compound & space group & system & functional & remark & result \\
\hline
Ge & I4/mmm & - & r²SCAN & - & maximum zone-centre vibrational frequency of the computational cell 309.1 cm-1 \\
wurtzite AlP & P63mc & (11-20) surface, 7.7 Å film & revTPSS & doubtful: it includes the strain energy of another functional's geometry & surface energy γ 0.83 J/m2 \\
MgHfIr2 & Fm-3m & (110) face, film thickness 4.5 Å & PET-OMat-S (machine-learned potential) & - & surface energy γ 1.77 J/m2 \\
Ag3Cu & R-3m & (11-20) face, film thickness 4.2 Å & EAM (force field) & - & surface energy γ 1.08 J/m2 \\